- La2CuGe6 [Amm2], r2SCAN structure, axes b < a < c: GGA-PBEsol ⟨v_F⟩ 6.56 ×10⁵ m/s
- clean AlAs(110), reaction P (adatom) + As (top layer) → P (top layer) + As (adatom) (an adatom's exchange into the top layer), 1.36 nm² cell: r2SCAN+rVV10 (remark: not checked against measurements; a lower path may exist) barrier height 0.80 eV, reverse reaction barrier 0.83 eV
- 4H-SiC [P63mc], niobium replacing silicon (Nb_Si), on the quasi-cubic site of Si, net spin 1 μB at charge 0 and 2 μB at charge -1: HISS (remark: such barriers missed their lab check, and real ones can be far lower) classical barrier for electron capture at charge state 0 (configuration-coordinate diagram) 0.03 eV, non-radiative electron-capture barrier by Marcus theory, starting from charge state 0 0.02 eV
- gas-phase ion-pair dissociation e⁻ + IrH2Cl → IrHCl⁺ + H⁻ + e⁻: B2GP-PLYP-D3(BJ)//ωB97X-D3(BJ) (remark: not checked against measurements) thermochemical threshold E_th(0 K) 11.62 eV
- transition state 3 for aqueous-phase rupture of the Si–N bond by H₂O with HF assistance in a Si(NH2)3-NH2 cluster representing silicon nitride, 3 further explicit waters, etchant at 1 mol/L, associative path; at this point: 2 H transfers: ωB97M-V/SMD//B3LYP-D4 bond order (Wiberg) of the Si–N linkage to the departing fragment 0.64, partial charge on the central Si from IAO population analysis 1.74 e, intrinsic atomic orbital (IAO) charge of the departing nitrogen -0.93 e
- the reaction COOH* → CO* + OH* on Al-terminated Al3Ti(110): harmonic transition-state theory on optB88-vdW//rev-vdW-DF2 (remark: the same calculation in rev-vdW-DF2 missed its lab check on barriers) decadic logarithm of the forward rate coefficient in s⁻¹ at 200 °C 10.1, decadic logarithm of the forward rate coefficient in s⁻¹ at 300 °C 10.6, decadic logarithm of the forward rate coefficient in s⁻¹ at 400 °C 10.9, log10 of the reverse reaction rate per site in s⁻¹ at unit coverages and 300 °C -1.6
- methylated amorphous SiO2 (a model of SiOCH), with 2.8 Si-CH3 and 1.4 OH per nm², triisobutylaluminium adsorbed, 1.45 nm² cell, gas at 10 Pa: transition-state theory on r2SCAN+rVV10 (remark: not checked against measurements; crowded by its periodic images; one patch of a glass that a learned potential made; the slab may have a lower form) log10 of the fractional coverage of physisorbed or chemisorbed intact molecules in equilibrium with the gas at 250 °C, not counting reactions -4.3
- aqueous conversion of [VO(C6H7O7)(OH)(H2O)]⁺ (distorted octahedral, singlet, ligand bound by 1 alcohol O and 2 carboxyl O, protonated at carboxyl O ×3) to [VO(C6H7O7)(OH)(H2O)2]⁺ (octahedral, singlet, ligand bound by 1 alcohol O and 1 carboxyl O, protonated at carboxyl O ×3), balanced by liquid water; ligand, in any protonation state: citrate: PBE0-D3(BJ)/SMD//B3LYP-D4 with no outer waters (remark: not checked against measurements) standard free energy change ΔG° at 25 °C 5.2 kJ/mol